DFT results

CsTlTeSe2(010) surface (space group C2/m, #12), 8.1 Å thick film
functional: LDA
electron affinity (EA): 3.7 eV

Ca2Zn3Ga4Si (space group C222, #21), Sn at the Ga position (site 3 of 3), substitution level 1/12
functional: r2SCAN+SOC
remark: doubtful: it includes the strain energy of another functional's geometry
substitutional energy: 0.7 eV

LaY4As5 (space group C2/m), (110) surface, 7.8 Å film
functional: rMS-RPBEl
electron affinity (EA): 3.2 eV

Zr4Co3RuSi4 (space group P-1, #2)
functional: SevenNet-l3i5 (machine-learned potential)
formation energy per atom: -0.8 eV per atom

PdSe (space group P4_2/mmc, #131), As at the Se position, 12.5% As-doped
functional: rSCAN
electronic density of states near the Fermi level (within about 0.4 eV): 0.527 states/eV per atom

W3Mo3Al2 (space group R32), Ge substituting for Al, 1 in 8
functional: r2SCAN+rVV10
substitutional energy: 0.4 eV

Ta2WCu (space group P4/mmm, #123)
functional: PBEsol
Debye characteristic temperature from elastic data: 282.4 K

TaSi2 (space group P3_212, #153), vanadium at the Si position, substitution level 1/18
functional: rev-vdW-DF2
remark: doubtful: it includes the strain energy of another functional's geometry
substitutional energy: 1.2 eV

La4Cu4O4SSe3 (space group P4mm, #99), neutral S self-interstitial, 32-atom supercell, referenced to the pure elements
functional: HSE06
formation energy: 1.8 eV

rhombohedral InSe, Cr at the Se position (site 2 of 2), substitution level 1/14
functional: r2SCAN+D3(BJ)
length of lattice vector a: 4.006 Å
cell length c: 24.53 Å
avg. dopant–NN distance (3 neighbors): 2.854 Å
relative variation of the volume per atom: -3.888 %

Sc2TiRh5B2 (space group P4/mbm), La substituting for Sc, 1 in 8
functional: SOGGA
electronic density of states near the Fermi level (within about 0.4 eV): 0.344 states/eV per atom

MoN (space group P63/mmc), O substituting for N, 25% O
functional: MS2
electronic density of states near the Fermi level (within about 0.4 eV): 0.551 states/eV per atom

Hf3Pt2PdZnIn2 (space group Amm2, #38)
functional: r2SCAN+SOC
remark: doubtful: it includes the strain energy of another functional's geometry
formation energy per atom: -0.8 eV per atom

Ti3Nb3Ge4 (space group Amm2, #38)
functional: r2SCAN+rVV10
electronic density of states near the Fermi level (within about 0.4 eV): 0.410 states/eV per atom

Ba3Si6N2O12 (space group P-3, #147), As at the N position, substitution level 1/4
functional: HSE06
theoretical maximum bandgap in the neighbourhood of the Fermi energy: 4.888 eV
theoretical energy separation between the highest filled and lowest empty states: 4.888 eV
experiment: undoped Ba3Si6N2O12 (P-3): optical gap 5.25 eV (powder, Tauc plot with exponent 1/2, diffuse reflectance)

CaAuCu4 (space group F-43m, #216), neutral vacant Cu site, supercell of 24 atoms
functional: r²SCAN
electronic density of states near the Fermi level (within about 0.4 eV): 0.357 states/eV per atom

InGa6P2As5 (space group Cm, #8), neutral vacant Ga site (site 1 of 6), supercell of 28 atoms
functional: HSE06
theoretical maximum bandgap in the neighbourhood of the Fermi energy: 1.058 eV
theoretical energy separation between the highest filled and lowest empty states: 0.000 eV

CsAlSe2(001) surface (space group C2/c, #15), 5.5 Å thick film
functional: WC
remark: doubtful: it includes the strain energy of another functional's geometry
E_surf: 0.4 J/m2

NbS2 (space group R3m), sheet, 1 layer
functional: HSE06+D3(BJ)
E_vac − EF: 5.4 eV

Hf2Ti3CN4 (space group I4mm, #107)
functional: PBEsol
elastic stiffness constant C33: 555.4 GPa
elastic stiffness constant C44: 155.3 GPa
VRH Poisson's ratio: 0.225
longitudinal acoustic velocity (polycrystalline average): 7.561 km/s
polycrystalline transverse sound velocity: 4.503 km/s
Debye characteristic temperature from elastic data: 680.3 K

Ga3AlP3Sb (space group Amm2, #38), neutral antisite Sb on the Al sublattice, 32-atom supercell, referenced to the pure elements
functional: PBEsol
formation energy: 2.5 eV

La5Ga2Sn (space group I4/mcm, #140), neutral antisite Sn on the La sublattice (6-fold site), supercell of 32 atoms
functional: PBEsol
electronic density of states near the Fermi level (within about 0.4 eV): 0.992 states/eV per atom

HfTi3As2P2(11-20) surface (space group P3m1, #156), 3.6 Å thick film
functional: r²SCAN
E_surf: 1.2 J/m2

BeCu2I4(101) surface (space group I-42m, #121), 15.8 Å thick film
functional: LDA
theoretical band gap: 1.9 eV